With r2SCAN+rVV10, we obtain for the reaction Ta(NMe2)5 → Ta(NMe2)4* + NMe2* (dissociative adsorption) on Cu(111) clean surface (0.88 nm² supercell) (remark: crowded by its periodic images) a TS bond length of the Ta–N bond that is cleaved of 2.97 Å and a lower limit of the transition-state imaginary frequency of 158 cm⁻¹.